Task: estimate the r²SCAN result for La6AlCrO2 (Fm-3m) (remark: doubtful: two programs disagree under PBEsol).
Answer: volume 25.8 Å³/atom

Task: estimate the HSE06 result for a neutral S vacancy (site 2 of 6) in Cd7HgS6Te2 (P3m1) (48-atom cell).
Answer: calculated gap between filled and empty levels 0.172 eV

Q: What does r²SCAN give for the Ni3Cu7(010) surface (C2/m) (7.1 Å thick film)?
A: The surface energy is 2.03 J/m2.

Task: estimate the HSE12s result for Mo6Ag (Fmmm).
Answer: calculated band gap 0.00 eV

Q: What does r²SCAN give for the Nb4InC2Bi(11-20) surface (P-6m2) (6.5 Å thick film)?
A: The calculated band gap is 0.00 eV.

Q: What does SG4 give for the Sc4Rh2CuZn(10-10) surface (R-3m) (3.9 Å thick film)?
A: The density of states within about 0.2 eV of the Fermi level is 0.916 states/eV per atom.

Q: What does PBEsol give for a neutral vacancy on the barium sublattice (V(Ba)) (site 1 of 2) in Ba3HfFe2O9 (P-3m1) (30-atom supercell, referenced to the pure elements) (remark: doubtful: two programs disagree under PBEsol)?
A: The formation energy is 8.18 eV.

Q: What does r²SCAN-L give for a silicon dopant on a gallium site (Si(Ga)) in InGeGaTe3 (P3m1) (1 of 4 replaced) (remark: doubtful: it includes the strain energy of another functional's geometry)?
A: The substitution energy is 0.96 eV.

Task: estimate the vdW-DF-cx result for Ti6CoS2 (P-62m).
Answer: density of states within about 0.2 eV of the Fermi level 0.648 states/eV per atom

Q: What does PET-OMAD-S (machine-learned potential) give for Sn3GeSe4 (P4/mmm)?
A: The volume is 25.2 Å³/atom.

Task: estimate the PBEsol result for an indium dopant on a germanium site (In(Ge)) (site 3 of 3) in K2Cu3Ge5O14 (P-1) (1 of 5 replaced).
Answer: net spin moment of the cell 2 μB and largest spin moment on one atom 0.516 μB

Q: What does HSE06 give for the Rh2In3(0001) surface (P-3m1) (16.4 Å thick film)?
A: The calculated band gap is 0.00 eV.

Q: What does LDA give for Ru2PtNiAl4 (Pmm2)?
A: The density of states within about 0.4 eV of the Fermi level is 0.295 states/eV per atom.

Task: estimate the r²SCAN+SOC result for neutral silicon on the tungsten site (Si(W)) in TiWSi (Pnma) (24-atom supercell, referenced to the pure elements).
Answer: formation energy 1.20 eV

Q: What does PBEsol+DMFT give for Hf3Rh2NiGa3 (P-62m)?
A: The largest lasting moment of a d shell in the paramagnet is 0.033 μB, the largest instantaneous moment of a d shell is 1.229 μB and the mass enhancement of the quasiparticles is 1.055.

Task: estimate the mBEEF result for the Ag2HgSiSe3Te(010) surface (Cm) (8.3 Å thick film).
Answer: electron affinity 4.47 eV